First-principles data

Q: What does r2SCAN+rVV10 give for the reaction Zn-O + H2O → Zn-OH + H-O of one molecule with one Zn-O bond in vitreous Zn₂SiO₄ (at one 1.96 Å bond picked as typical, with the attacked Zn bonded to 4 O, and the leaving O to 1 Si and 2 Zn at angles of 113° and 121° to the bond, with the molecule beside it, before it reacts) (remark: a learned potential made the glass; other bonds change too)?
A: The Zn–O distance (attacked atom to leaving atom) is 1.94 angstrom, the d(Zn–O) between the attacked atom and the O from the molecule is 2.03 angstrom, the O–H distance (O from the molecule, H the transferred atom) is 1.02 angstrom and the internuclear distance r from the migrating H to the leaving-group O is 3.10 angstrom.